Simulation summary

A Hf atom (bonded to 5 O at 1.98 to 2.11 Å; 3.2 Å from the defect's centre; 1.0 Å into the amorphous HfO2 from the interface) at an O vacancy with added 2 H (charge +2; 1.4 Å into the amorphous InGaZn4O7 from the interface) in a stack of all-amorphous HfO2-on-InGaZn4O7 stack was studied in HSE (remark: one small model of the interface; includes a wider rearrangement of the stack; atoms move off their sites), where its intrinsic-atomic-orbital (IAO) charge of Hf (ground state) equals 1.48 e.
Within HSE, a Hf atom (bonded to 7 O at 2.00 to 2.44 Å; 3.0 Å from the defect's centre; 3.1 Å into the amorphous HfO2 from the interface) at an O vacancy (charge +2; 1.1 Å into the amorphous HfO2 from the interface) in a stack of all-amorphous HfO2-on-InGa3Zn2O8 stack (remark: one small model of the interface; includes a wider rearrangement of the stack) is found to have an intrinsic-atomic-orbital (IAO) charge of Hf (ground state) of 1.54 e.
A Hf atom (bonded to 6 O at 2.04 to 2.37 Å; 2.1 Å from the defect's centre; 1.5 Å into the monoclinic HfO2 from the interface) at an O vacancy (charge -2; 3.4 Å into the monoclinic HfO2 from the interface) in a stack of m-phase HfO2(001) on an amorphous SiO2 layer was studied in HSE (remark: one small model of the interface), where its intrinsic-atomic-orbital (IAO) charge of Hf (ground state) equals 1.04 e.